1. CH2CH adsorbate on the RhAl(110) slab with mixed Al–Rh termination and a pre-existing Al adlayer of 15.8 atoms/nm², surface cell area 1.01 nm²: optB88-vdW//rev-vdW-DF2 (remark: the same calculation in rev-vdW-DF2 missed its lab check on clean surfaces; the surface itself rearranges) formation energy relative to CH4(g) and H2(g) 2.03 eV, E_ads − E_ads(clean surface), positive if weaker -0.06 eV
2. atom of tantalum bound to the silicon-terminated (10-12) face of TaSi2 already covered with 2.6 SiCl units per square nanometer, surface cell area 1.53 nm²: r2SCAN+rVV10//rev-vdW-DF2 (remark: the same calculation in rev-vdW-DF2 missed its lab check on clean surfaces) E_form relative to bulk Ta 0.51 eV, E_ads − E_ads(clean surface), positive if weaker -0.36 eV
3. CH2CH2I(ad) on a Ru(0001) slab preloaded with 2.5 acac ligands per nm², 1.59 nm² cell, acac: acetylacetonate: r2SCAN+rVV10//rev-vdW-DF2 (remark: the same calculation in rev-vdW-DF2 missed its lab check on clean surfaces; an adsorbed state may be short-lived) ΔEf (vs. CH4(g), HI(g), H2(g)) 1.38 eV
4. interstitial O defect in the near-interface region of an Al2O3/4H-SiC(0001) stack, 5.2 Å into the amorphous Al2O3 from interface 2, the C face, (000-1), of 4H-SiC against Al2O3, bonded to 2 Al at charge 0, bonded to 3 Al at charge -2, Fermi level at the VBM of 4H-SiC, against O2 molecules: r²SCAN (remark: one site in one model; the defect moves or rebonds away from this site; not checked against measurements) E^f (q = 0) 0.50 eV
5. a P vacancy near the interface of HfO2 on In-terminated InP(001), 2.0 Å into the InP from interface 2, the lower cation-terminated (001) face of InP against HfO2, at a site bonded to 4 In, Fermi level at the VBM of InP, against black P: HSE (remark: one site in one model; includes a wider rearrangement of the stack; not converged with the cell's size; not checked against measurements) E^f (q = -4) 9.52 eV
6. interstitial In atom in the vicinity of the a-HfO2/a-InGaZn4O7 interface, 0.4 Å into the amorphous HfO2 from interface 1, bonded to 4 O at charge +3, bonded to 3 O at charge +1, Fermi level at the VBM of amorphous InGaZn4O7, against tetragonal In: HSE (remark: one site in one model; includes a wider rearrangement of the stack; not converged with the cell's size; its depth differs with its charge; a hybrid's energy for a metal is a doubtful reference; not checked against measurements) E^f (q = +3) -6.82 eV
7. a Ga vacancy near the interface of SiO2 on the polar faces of GaN, 5.9 Å into the GaN from interface 1, the Ga face, (0001), of GaN against SiO2, at a site bonded to 4 N, Fermi level at the VBM of GaN, against α-Ga: r²SCAN (remark: one site in one model; the defect moves or rebonds away from this site; not converged with the cell's size; an unsure charge correction; not checked against measurements) E^f (q = +4) 7.39 eV, E^f (q = +3) 7.07 eV
8. Hf on Ga's site near the interface of amorphous HfO2 on amorphous InGaZnO4, 1.1 Å into the amorphous InGaZnO4 from interface 1, at a site bonded to 5 O, Fermi level at the VBM of amorphous InGaZnO4, against hcp Hf and α-Ga: r²SCAN (remark: one site in one model; not checked against measurements) E^f (q = +1) -6.47 eV